Calculated properties

Calculations on the Cl_S defect (next to 3 Mo) in MoS4Ta [P-6m2, No. 187] (1 in 16) with rev-vdW-DF2 yield a ΔE_sub of 0.6 eV.
Calculations on Se substituting for I in Cs2ScTlI6 [R-3] (1 in 18) with DFT (PBEsol) yield a ΔE_sub of 1.6 eV.
With r2SCAN meta-GGA, we obtain for the P_O defect (5-fold site) in perovskite LaO3V [Pnma, No. 62] (1 in 24) (remark: not the ground state) a ΔE_sub of 6.4 eV.
Calculations on the S_N defect (site 1 of 6) in Al3In5N8 [Pm, No. 6] (1 in 16) with r2SCAN meta-GGA yield a ΔE_sub of 1.1 eV.
Calculations on the Mn_Ti defect in Si8Ta2TiZr [Pmm2, No. 25] (1 in 4) with DFT (PBEsol) yield a ΔE_sub of 1.9 eV.
Calculations on the As_S defect (site 1 of 3) in hexagonal Ga2S3 (1 in 18) with r2SCAN+D4 (remark: doubtful: it includes the strain energy of another functional's geometry) yield a ΔE_sub of 2.1 eV.
With DFT (PBEsol), we obtain for the Sn_Hg defect in zincblende HgSe (1 in 16) a ΔE_sub of 0.3 eV.
Calculations on I substituting for S (site 1 of 3) in Ga4TeS3 [Cm] (1 in 12) with PET-OMat-S (machine-learned potential) (remark: doubtful: it includes the strain energy of another functional's geometry) yield a ΔE_sub of 0.8 eV.
Calculations on Mo substituting for Ta in TaNb2Al [P4/mmm] (1 in 8) with r2SCAN meta-GGA yield a ΔE_sub of 0.0 eV.
Calculations on Ag substituting for Mg in MgAl2O4 [Cmcm] (1 in 10) with r2SCAN+D3(BJ)-ATM yield a ΔE_sub of 7.1 eV.
With HSE06 hybrid DFT, we obtain for the Eu_La defect in La2O7Zr2 pyrochlore (1 in 8) a ΔE_sub of 1.7 eV.
Calculations on the Ge_Sb defect (site 1 of 3) in AlGa3In2Sb6 [P-4m2, No. 115] (1 in 12) with rev-vdW-DF2 (remark: doubtful: it includes the strain energy of another functional's geometry) yield a ΔE_sub of 0.6 eV.